Computed values

compound, symmetry, system, method, result
Na2US3 (0 1 0) surface, #12, t_film = 5.9 Å, PBEsol, maximum spin magnetic moment on a single atom 1.747 μB
Tl2MnBr2Cl4, #139, -, GAM, maximum spin magnetic moment on a single atom 3.236 μB; MCA energy (positive for easy-axis anisotropy) -0.082 meV per atom; MAE per unit volume (positive for easy-axis anisotropy) -0.510 MJ/m³; element-resolved orbital moment for the most magnetic element -0.003 μB
FrVTe2 (0 0 1) surface, #15, t_film = 8.5 Å, HISS, maximum spin magnetic moment on a single atom 2.285 μB
Tm (thulium), -, "(001) thin film, ~8 Å thick, outermost Tm replaced by La", HSE03, maximum spin magnetic moment on a single atom 2.033 μB
PbMn2Br6, #12, -, TASK, maximum spin magnetic moment on a single atom 4.628 μB
Rb3NiO2, -, "(100) thin film, ~9 Å thick, outermost Rb replaced by Cs", r2SCAN, maximum spin magnetic moment on a single atom 0.868 μB
NaLiMn2Cl6, R3, -, LDA, maximum spin magnetic moment on a single atom 4.271 μB
K2AuCoO4 (0 1 0) surface, #38, t_film = 4.4 Å, HISS, maximum spin magnetic moment on a single atom 1.772 μB